Calculated properties

formula	system	method	result
gaseous LaMe2(OH)	name: hydroxodimethyllanthanum	ωB97X-D3(BJ)	Hirshfeld charge on the La atom 1.02 e; Hirshfeld charge on each methyl ligand -0.34 e; Hirshfeld charge on the hydroxo ligand -0.33 e
gaseous LaEtCl2⁺	doublet, cation of: dichloro(ethyl)lanthanum	ωB97X-D3(BJ)	Hirshfeld charge on the La atom 1.11 e; Hirshfeld charge on the ethyl ligand 0.35 e; Hirshfeld charge on each Cl atom -0.23 e; Hirshfeld spin population on the La atom 0.14; Hirshfeld spin population on the ethyl ligand 0.85; Hirshfeld spin population on each Cl atom 0.01
gaseous LaOF	name: fluorooxolanthanum	ωB97X-D3(BJ)	Hirshfeld charge on the La atom 1.05 e; Hirshfeld charge on the O atom -0.63 e; Hirshfeld charge on the F atom -0.42 e
gaseous LaCl⁺	doublet, cation of: lanthanum monochloride	ωB97X-D3(BJ)	Hirshfeld charge on the La atom 1.21 e; Hirshfeld charge on the Cl atom -0.21 e; Hirshfeld spin population on the La atom 0.99; Hirshfeld spin population on the Cl atom 0.01
gaseous La(iPrCp)2	name: bis(isopropylcyclopentadienyl)lanthanum	ωB97X-D3(BJ)	Hirshfeld charge on the La atom 0.46 e; Hirshfeld charge on each isopropylcyclopentadienyl ligand -0.23 e; Hirshfeld spin population on the La atom 0.77; Hirshfeld spin population on each isopropylcyclopentadienyl ligand 0.11
gaseous LaCl3(NCMe)⁻	doublet, anion of: (acetonitrile)trichlorolanthanum	ωB97X-D3(BJ)	Hirshfeld charge on the La atom 0.68 e; Hirshfeld charge on each Cl atom -0.41 e; Hirshfeld charge on the acetonitrile ligand -0.45 e; Hirshfeld spin population on the La atom 0.09; Hirshfeld spin population on each Cl atom 0.01; Hirshfeld spin population on the acetonitrile ligand 0.90
gaseous LaOCl⁻	doublet, anion of: chlorooxolanthanum	ωB97X-D3(BJ)	Hirshfeld charge on the La atom 0.14 e; Hirshfeld charge on the O atom -0.67 e; Hirshfeld charge on the Cl atom -0.47 e; Hirshfeld spin population on the La atom 0.99; Hirshfeld spin population on the O atom 0.00; Hirshfeld spin population on the Cl atom 0.01
gaseous LaH2(NH2)	name: amidodihydridolanthanum	ωB97X-D3(BJ)	Hirshfeld charge on the La atom 0.87 e; Hirshfeld charge on each lone H on the central La -0.29 e; Hirshfeld charge on the amido ligand -0.28 e
gaseous LaCp2⁺	singlet, cation of: bis(cyclopentadienyl)lanthanum	ωB97X-D3(BJ)	Hirshfeld charge on the La atom 0.98 e; Hirshfeld charge on each cyclopentadienyl ligand 0.01 e
gaseous LaF⁻	doublet, anion of: lanthanum monofluoride	ωB97X-D3(BJ)	Hirshfeld charge on the La atom -0.58 e; Hirshfeld charge on the F atom -0.42 e; Hirshfeld spin population on the La atom 0.99; Hirshfeld spin population on the F atom 0.01
gaseous LaBr2(NH2)	name: amidodibromolanthanum	ωB97X-D3(BJ)	Hirshfeld charge on the La atom 0.92 e; Hirshfeld charge on each Br atom -0.33 e; Hirshfeld charge on the amido ligand -0.26 e
gaseous LaBr3⁺	doublet, cation of: lanthanum tribromide	ωB97X-D3(BJ)	Hirshfeld charge on the La atom 1.09 e; least positive Hirshfeld charge on one Br atom -0.15 e; most positive Hirshfeld charge on one Br atom 0.03 e; Hirshfeld spin population on the La atom 0.01; lowest Hirshfeld spin population on one Br atom 0.00; highest Hirshfeld spin population on one Br atom 0.50